DFT results

With DSH, we obtain for wolframite-type zinc tungstate a theoretical largest energy gap near the Fermi level of 5.389 eV and a theoretical occupied-unoccupied gap of 5.389 eV.
With PET-MAD-S 1.6 (machine-learned potential), we obtain for Si substituting for Te (Si(Te)) in tetragonal bismuth oxytelluride (I4/mmm, no. 139) (1 out of 5) a substitutional energy of 2.84 eV.
With AM05, we obtain for the (100) surface of CaPtAl (P4/nmm) (6.3 Å film) a theoretical E_gap of 0.00 eV.
Calculations on tetragonal Ti2NiB2 (P4/mbm, no. 127) with HSE06 hybrid DFT yield a D(E) averaged from about 0.4 eV below to about 0.4 eV above EF of 0.351 states/eV per atom.
With DFT (PBEsol), we obtain for the (11-20) surface plane of hexagonal Zr4AsN2S (P-6m2, no. 187) (thickness t = 5.1 Å) a work function φ of 3.53 eV.
With r2SCAN meta-GGA, we obtain for trigonal KNaPH (P3m1, no. 156) a mh* (harmonic average over directions) of 1.070 m₀.
Calculations on the (010) surface plane of monoclinic CeCoC2 (Cc, no. 9) (thickness t = 10.4 Å) with DFT (PBEsol) yield a D(E) averaged from about 0.2 eV below to about 0.2 eV above EF of 1.485 states/eV per atom.
With v2-sregTM, we obtain for a neutral N interstitial defect (N(i)) in monoclinic TiAl7 (P2/m, no. 10) (supercell of 32 atoms) a D(E) averaged from about 0.4 eV below to about 0.4 eV above EF of 0.475 states/eV per atom.
Calculations on the (100) surface plane of tetragonal Nb4N5 (I4/m, no. 87) (thickness t = 10.2 Å) with HSE06 hybrid DFT (remark: doubtful: it includes the strain energy of another functional's geometry) yield a surface energy γ of 1.93 J m-2.
Calculations on Se substituting for O (Se(O)) in rutile vanadium dioxide (P42/mnm, no. 136) (25% Se substitution) with DFT (PBEsol) yield a D(E) averaged from about 0.4 eV below to about 0.4 eV above EF of 0.548 states/eV per atom, a spin polarisation in the vicinity of the Fermi level of 64.94 %, a total spin magnetic moment of the cell of 2 Bohr magnetons and a largest local spin magnetic moment μ_spin of 0.995 Bohr magnetons.
With PET-OMat-S (machine-learned potential), we obtain for tetragonal ordered BaSr0.75Ca0.25Bi (I-42m, no. 121) a Voigt–Reuss–Hill shear modulus of 12.30 GPa, an E_VRH of 30.97 GPa, a largest normal-mode wavenumber at the simulation cell's Brillouin-zone center of 149.5 1/cm, a Voigt-Reuss-Hill Poisson ratio ν_VRH of 0.258, a longitudinal acoustic velocity (polycrystalline average) of 2.631 km s⁻¹ and a speed of sound (shear waves, polycrystal) of 1.501 km s⁻¹.
Calculations on an ultrathin sheet of TiCrCl6 with SOGGA (remark: doubtful: the gap is so narrow that the bands may be crossed or inverted) yield a theoretical E_gap of 0.08 eV.
With r2SCAN meta-GGA, we obtain for Sr substituting for Ba (Sr(Ba)) in tetragonal BZO (I4/mcm, no. 140) (1 out of 8) a length of lattice vector a of 5.923 Å, a lattice parameter c of 8.413 Å, an average of the 12 shortest interatomic distances from the doping site of 2.938 Å and a ΔV/V (per-atom volumes) of -0.745 %.
With TM, we obtain for the (001) surface plane of tetragonal Ti2Ge (I4/mmm, no. 139) (thickness t = 7.1 Å) a work function φ of 3.57 eV.
With DFT (PBEsol), we obtain for the (11-20) surface plane of δ-Al3Ni2 (thickness t = 4.0 Å) a D(E) averaged from about 0.2 eV below to about 0.2 eV above EF of 0.718 states/eV per atom.
Calculations on a neutral In vacancy (V(In)) in tetragonal IrInO4 (I41md, no. 109) (24-atom simulation cell, with respect to the elemental phases) with vdW-DF-cx yield a formation energy E_f of 5.55 eV.
With PBEsol+DMFT, we obtain for Se substituting for S (site 1 of 2) in Mg5MnS6 (C2/m) (16.7% Se) a max. long-lived d moment (PM state) of 4.801 Bohr magnetons and a highest instantaneous on-site magnetic moment of the d electrons of 4.822 Bohr magnetons.
Calculations on a neutral S vacancy (site 4 of 5) in Pb4Cd3S5Te2 (P1) (28-atom cell, from the pure elements) with DFT (PBEsol) yield a formation energy E_f of 2.03 eV.
Calculations on the (10-10) surface of AuRhO2 (P63/mmc) (5.3 Å film) with HSE06 hybrid DFT yield a theoretical direct gap Eg,dir of 1.228 eV.
Calculations on hexagonal LaPdGa (P-6m2, no. 187) with MACE-MPA-0 (machine-learned potential) yield a bulk modulus B0 of 66 GPa.
Calculations on neutral Al on the Ti site (Al(Ti)) in hexagonal Ti3Ir2NiAl3 (P-62m, no. 189) (27-atom simulation cell, with respect to the elemental phases) with DFT (PBEsol) yield a formation energy E_f of 0.46 eV.
Calculations on hexagonal TaNbInC (P-6m2, no. 187) with r2SCAN meta-GGA yield a D(E) averaged from about 0.2 eV below to about 0.2 eV above EF of 0.405 states/eV per atom.
With HSE06 hybrid DFT, we obtain for tetragonal AgIn4 (I4/mmm, no. 139) (remark: doubtful: it includes the strain energy of another functional's geometry) a formation energy per atom of -0.01 eV atom⁻¹.
Calculations on monoclinic Cu3AgCd2Sn2Se8 (C2, no. 5) with B1WC (remark: doubtful: it includes the strain energy of another functional's geometry) yield an alloy formation enthalpy from the I-42m parent compounds Cu2CdSnSe4 and Ag2CdSnSe4 of 2.965 meV per atom.